Computed values

At the LAK on r²SCAN geometries level, an O atom (bonded to 3 In at 2.07 to 2.20 Å) in amorphous In-Zn-O with In:Zn = 2:1 (melt-quench model no. 5, without defects) (remark: such values missed their lab check; a learned potential made the glass; the sign means little, as η is near 1) shows a ¹⁷O C_Q of 3.04 MHz.
According to LAK on r²SCAN geometries, an O atom (bonded to 2 Ga and 2 Zn; 3.35 Å from the defect) at an O vacancy (charge 0; the missing O was bonded to 2 Ga and 1 Zn; nearest metals Ga at 1.4 Å, Zn at 1.8 Å, Ga at 2.0 Å, Zn at 3.1 Å and Zn at 3.2 Å) in amorphous Ga-Zn-O with Ga:Zn = 1:1 (remark: such values missed their lab check; a learned potential made the glass) has a ¹⁷O C_Q of 3.46 MHz.
According to HSE06 on r²SCAN geometries, an O atom (bonded to 1 In and 3 Zn; 3.00 Å from the defect) at an O vacancy with one H 3.4 Å away (charge -1; as H on metal; the missing O was bonded to 4 Zn; the metals nearest to the vacant site are In at 1.8 Å, Zn at 1.9 Å, Zn at 1.9 Å, Zn at 2.7 Å and Zn at 3.1 Å) in amorphous In-Zn-O with In:Zn = 1:3 (remark: such values missed their lab check; a learned potential made the glass; it may ionize in a larger cell; metals trap two of the electrons, and in HSE06 such forms are almost never as stable as charge +1) has a ¹⁷O C_Q of 2.20 MHz.
According to LAK on r²SCAN geometries, an O atom (bonded to 1 Ga and 3 Zn at 1.87 to 2.15 Å) (the lower in coupling of 2 such) in amorphous Ga-Zn-O with Ga:Zn = 1:2 (melt-quench model no. 5, without defects) (remark: such values missed their lab check; a learned potential made the glass) has a ¹⁷O C_Q of -3.29 MHz.
At the HSE06 on r²SCAN geometries level, an O atom (bonded to 1 In and 2 Ga; 3.84 Å from the defect) at an O vacancy holding two H (charge +2; as one H on metal and a hydroxyl; the missing O was bonded to 2 Ga; nearest metals Ga at 1.8 Å, Ga at 2.0 Å, Ga at 2.7 Å, In at 3.3 Å and In at 3.5 Å) in amorphous In-Ga-O with In:Ga = 1:2 (remark: such values missed their lab check; a learned potential made the glass) shows a ¹⁷O C_Q of 5.47 MHz.
According to r²SCAN, an O atom (bonded to 3 In and 1 Ga; 2.98 Å from the defect) at an O vacancy (charge 0; the missing O was bonded to 1 In and 2 Ga; nearest metals In at 1.8 Å, Ga at 1.8 Å, Ga at 2.7 Å, Ga at 3.0 Å and In at 3.6 Å) in amorphous In-Ga-O with In:Ga = 2:1 (remark: such values missed their lab check; a learned potential made the glass; the structure isn't a minimum in HSE06; it may ionize in a larger cell; the sign means little, as η is near 1) has a ¹⁷O C_Q of -2.28 MHz and a quadrupole asymmetry parameter η of 0.96.
According to r²SCAN, an O atom (bonded to 3 Ga; 2.75 Å from the defect) at an O vacancy (charge +2; the missing O was bonded to 3 Ga; nearest metals Ga at 1.8 Å, Ga at 2.5 Å, Ga at 2.5 Å, Ga at 2.5 Å and Ga at 3.1 Å) in amorphous Ga₂O₃ (remark: such values missed their lab check; a learned potential made the glass; includes a lasting rearrangement of the glass) has a ¹⁷O C_Q of 5.95 MHz and a quadrupole asymmetry parameter η of 0.86.
According to r²SCAN with semicore states, an O atom (bonded to 2 In and 1 Zn at 1.95 to 2.13 Å) in a-InGaZnO (In:Ga:Zn = 2:1:2) (melt-quench model no. 7, without defects) (remark: such values missed their lab check; a learned potential made the glass) has a ¹⁷O C_Q of 3.39 MHz.